Computed values

r2SCAN run on MoAs2 (space group C2/m, #12), -1.6% (001) biaxial strain finished: density of states within about 0.2 eV of the Fermi energy = 0.278 states/eV per atom, total energy per atom referenced to zero strain = 8.157 meV/atom, mean in-plane normal stress in the tension-positive convention = -5.121 GPa
r2SCAN run on MoTiNb2 (space group C2/m, #12) finished: density of states within about 0.2 eV of the Fermi energy = 1.220 states/eV per atom, average band velocity magnitude at E_F = 4.519 10⁵ m/s, unscreened plasma energy averaged over polarisation directions = 7.056 eV, orientation-averaged ρλ product = 5.435 10⁻¹⁶ Ω m²
r2SCAN run on InZnAgLa (space group F-43m, #216) finished: density of states within about 0.2 eV of the Fermi energy = 0.385 states/eV per atom, average band velocity magnitude at E_F = 7.987 10⁵ m/s
r2SCAN run on SnRhIrHf (space group I-4m2, #119) finished: density of states within about 0.2 eV of the Fermi energy = 0.273 states/eV per atom, average band velocity magnitude at E_F = 2.821 10⁵ m/s
r2SCAN run on Cu3AsTe4 (space group I-42m), +2% uniaxial strain along [100], other dimensions held finished: density of states within about 0.2 eV of the Fermi energy = 0.345 states/eV per atom, total energy per atom referenced to zero strain = 2.587 meV/atom, uniaxial stress (+ tensile, − compressive) = 1.505 GPa
PBEsol run on V2NbTaC3 (space group R3m, #160) finished: density of states within about 0.2 eV of the Fermi energy = 0.528 states/eV per atom
HSEsol run on AlMgBa (space group I4/mmm, #139), ε_[110] = +1%, uniaxial finished: density of states within about 0.2 eV of the Fermi energy = 0.564 states/eV per atom, total energy per atom referenced to zero strain = 0.539 meV/atom, uniaxial stress (+ tensile, − compressive) = 0.476 GPa
r2SCAN+D3(BJ)-ATM run on Ti3Rh (space group Pm-3n), on the lattice of Ti3Au finished: density of states within about 0.2 eV of the Fermi energy = 1.429 states/eV per atom
r2SCAN run on Ta2V2C3 (space group R3m) finished: density of states within about 0.2 eV of the Fermi energy = 0.427 states/eV per atom
rev-vdW-DF2 run on Ti4GeC2P (space group P-6m2, #187), lattice fixed to that of Hf4GeC2P (remark: doubtful: the average over energy may be far from the value at the Fermi level itself, and can even change the other way) finished: density of states within about 0.2 eV of the Fermi energy = 0.447 states/eV per atom
OFR2 run on ordered Zr0.5Hf0.5NbN2 (space group P3m1, #156) finished: density of states within about 0.2 eV of the Fermi energy = 0.290 states/eV per atom
HSE06 run on MgPtPd2 (space group P4/mmm), +1% biaxial strain in the (001) plane finished: density of states within about 0.2 eV of the Fermi energy = 0.600 states/eV per atom, average band velocity magnitude at E_F = 5.231 10⁵ m/s, total energy per atom referenced to zero strain = 1.007 meV/atom, mean in-plane normal stress in the tension-positive convention = 1.009 GPa
optB86b-vdW run on Ga2AgTa (space group P4/mmm, #123) finished: density of states within about 0.2 eV of the Fermi energy = 0.306 states/eV per atom
PBEsol run on InNi2AgSb (space group P3m1, #156), lattice fixed to that of CoNi2InSb finished: density of states within about 0.2 eV of the Fermi energy = 0.332 states/eV per atom, unscreened plasma energy averaged over polarisation directions = 5.341 eV, ω_p (basal plane) = 6.014 eV, Drude plasma energy ħω_p along the c axis = 3.640 eV, orientation-averaged ρλ product = 12.60 10⁻¹⁶ Ω m², ρ_0λ within the basal plane = 10.39 10⁻¹⁶ Ω m²
r2SCAN+SOC run on ZnAl (space group Cm, #8) finished: density of states within about 0.2 eV of the Fermi energy = 0.293 states/eV per atom
LDA run on CuLiLa2Si2 (space group P-6m2, #187) finished: density of states within about 0.2 eV of the Fermi energy = 0.228 states/eV per atom